1. YScVAsO8 in I-4m2: B3LYP (remark: doubtful: it includes the strain energy of another functional's geometry) formation energy referenced to the I-4m2 phases of Y2VAsO8 and Sc2VAsO8 28.48 meV/atom